DFT results

compound	method	remark	result	lab value
tetragonal Cu2ZnGeSe4(001)/cubic SrO(100) heterointerface	r2SCAN+rVV10 with HSE06 band edges	-	VBM of the film relative to the substrate 0.79 eV; CBM of the film relative to the substrate -3.19 eV	-
Fm-3m LiBr(100) on I41/amd HfSiO4(101)	r2SCAN+rVV10 with HSE06 band edges	-	VBM of the film relative to the substrate 1.28 eV; CBM of the film relative to the substrate 0.12 eV	-
CaFe2O4-type SrIn2O4(100)/hexagonal WSe2(0001) heterointerface	r2SCAN+rVV10 with HSE06 band edges	-	VBM of the film relative to the substrate -1.60 eV; CBM of the film relative to the substrate 0.47 eV	-
tetragonal Ga2AsP(100) [zincblende (110)]/monoclinic Al2O3(100) heterointerface	r2SCAN+rVV10 with HSE06 band edges	-	VBM of the film relative to the substrate 2.78 eV; CBM of the film relative to the substrate -2.10 eV	-
skutterudite IrAs3(100)/tetragonal PrOCl(001) heterointerface	r2SCAN+rVV10 with HSE06 band edges	4f levels left out	VBM of the film relative to the substrate 2.86 eV; CBM of the film relative to the substrate -2.30 eV	-
Fm-3m K2O(111) on P-3c1 Mg4Nb2O9(0001)	r2SCAN+rVV10 with HSE06 band edges	-	VBM of the film relative to the substrate 2.76 eV; CBM of the film relative to the substrate 0.73 eV	-
tetragonal AlInAs2(100) [zincblende (110)]/tetragonal CdGeAs2(110) heterointerface	HSE06	not checked against measurements	VBM of the film relative to the substrate -0.21 eV; CBM of the film relative to the substrate 0.75 eV	-
cubic Ge(110)/tetragonal AlInP2(100) [zincblende (110)] heterointerface	r2SCAN+rVV10 with dielectric-dependent hybrid r2SCAN band edges	not checked against measurements	VBM of the film relative to the substrate 1.40 eV; CBM of the film relative to the substrate -0.36 eV	-
orthorhombic BaZnOS(010)/β-KBiS2(10-14) heterointerface	r2SCAN+rVV10 with HSE06 band edges	-	VBM of the film relative to the substrate -0.54 eV	-
I-42d ZnSnAs2(110) on I-42d ZnGeAs2(110)	HSE06	not checked against measurements	VBM of the film relative to the substrate 0.02 eV; CBM of the film relative to the substrate -0.37 eV	-
Pbam Bi2Al4O9(010) on Pnma GeSe(001)	r2SCAN+rVV10 with HSE06 band edges	-	VBM of the film relative to the substrate -2.76 eV; CBM of the film relative to the substrate -0.23 eV	-
F-43m AlSb(100) on P-4m2 CdZnTe2(001) [zincblende (100)], fit 4	r2SCAN+rVV10 with dielectric-dependent hybrid r2SCAN band edges	not checked against measurements	VBM of the film relative to the substrate 0.11 eV; CBM of the film relative to the substrate -0.01 eV	-
cubic InAs(100)/chalcopyrite MgGeAs2(001) heterointerface	HSE06	not checked against measurements	VBM of the film relative to the substrate 0.16 eV; CBM of the film relative to the substrate -1.07 eV	-
P-62m NaO(10-10) on Pnma YF3(010)	r2SCAN+rVV10 with HSE06 band edges	-	VBM of the film relative to the substrate 4.65 eV; CBM of the film relative to the substrate -1.68 eV	-
hexagonal CdS(10-10)/TiO2(110) [P42/mnm] heterointerface	r2SCAN+rVV10 with HSE06 band edges	-	VBM of the film relative to the substrate 1.40 eV; CBM of the film relative to the substrate 0.22 eV	-
cubic Ge(100)/rock-salt NiO(100) heterointerface	r2SCAN+rVV10 with HSE06 band edges	-	VBM of the film relative to the substrate 1.61 eV; CBM of the film relative to the substrate -2.35 eV	-
orthorhombic Ag2SiO3(001)/cubic Ag2O(110) heterointerface	r2SCAN+rVV10 with HSE06 band edges	-	VBM of the film relative to the substrate -0.54 eV; CBM of the film relative to the substrate 0.45 eV	-
Pmn21 AgCu2PS4(110) on Fm-3m Mg2Ge(111)	r2SCAN+rVV10 with HSE06 band edges	-	VBM of the film relative to the substrate -1.66 eV; CBM of the film relative to the substrate 0.42 eV	-
I41/a ZrGeO4(001) on Fm-3m CaTe(100)	r2SCAN+rVV10 with HSE06 band edges	-	VBM of the film relative to the substrate -4.01 eV; CBM of the film relative to the substrate -0.21 eV	-
cubic HfO2(111)/tetragonal HgI2(001) heterointerface	r2SCAN+rVV10 with HSE06 band edges	-	VBM of the film relative to the substrate -1.15 eV; CBM of the film relative to the substrate 2.51 eV	-
L-Mg2NF(001)/cubic ZnSe(110) heterointerface	r2SCAN+rVV10 with HSE06 band edges	-	VBM of the film relative to the substrate 0.36 eV; CBM of the film relative to the substrate 1.69 eV	-
R-3m Ba2NF(10-14) on Fm-3m SrO(100)	r2SCAN+rVV10 with HSE06 band edges	-	VBM of the film relative to the substrate 2.14 eV; CBM of the film relative to the substrate -0.79 eV	-
rhombohedral BaTiO3(11-20)/monoclinic Cu2SiSe3(010) heterointerface	r2SCAN+rVV10 with HSE06 band edges	-	VBM of the film relative to the substrate -2.97 eV; CBM of the film relative to the substrate -0.72 eV	-
Fd-3m Si(110) on F-43m SiGe(110)	r2SCAN+rVV10 with dielectric-dependent hybrid r2SCAN band edges	not checked against measurements	VBM of the film relative to the substrate -0.44 eV; CBM of the film relative to the substrate -0.34 eV	the interface of Si with Si0.5Ge0.5: valence band offset 360 meV (Si0.5Ge0.5's edge is the higher, film, strained, on unstrained Si (y = 0), error 60 meV, in situ x-ray photoemission), conduction band offset 60 meV (in size, film, 298 K, superlattice layers thicker than critical thickness, approximate, I-V transport)
C2/c LuNbO4(010) on R-3m GeSb2Te4(0001)	r2SCAN+rVV10 with HSE06 band edges	-	VBM of the film relative to the substrate -3.83 eV	-
orthorhombic Te2SO7(010)/tetragonal BaTe2(100) heterointerface	r2SCAN+rVV10 with HSE06 band edges	-	VBM of the film relative to the substrate -2.32 eV; CBM of the film relative to the substrate 1.43 eV	-
tetragonal CdSiAs2(110)/tetragonal AgAlS2(110) heterointerface	r2SCAN+rVV10	this method missed its lab check	VBM of the film relative to the substrate 0.78 eV; CBM of the film relative to the substrate -0.62 eV	-
cubic Ge(100)/pyrite-type RuTe2(100) heterointerface	r2SCAN+rVV10 with HSE06 band edges	-	VBM of the film relative to the substrate 1.17 eV; CBM of the film relative to the substrate 1.14 eV	-
Pm-3m RbHgF3(110) on F-43m SiC(110)	r2SCAN+rVV10 with HSE06 band edges	-	VBM of the film relative to the substrate -1.40 eV; CBM of the film relative to the substrate -1.40 eV	-
I4/mmm Na2HgO2(001) on I4/mcm Ba3SiO5(001)	r2SCAN+rVV10 with HSE06 band edges	-	VBM of the film relative to the substrate -1.53 eV; CBM of the film relative to the substrate -3.68 eV	-
I-42d AgInSe2(110) on I-42d AgInS2(110), fit 2	r2SCAN+rVV10	not checked against measurements	VBM of the film relative to the substrate 0.40 eV; CBM of the film relative to the substrate -0.04 eV	-
monoclinic In2Ge2O7(010)/cubic ScN(100) heterointerface	r2SCAN+rVV10 with HSE06 band edges	-	VBM of the film relative to the substrate -3.34 eV; CBM of the film relative to the substrate -0.38 eV	-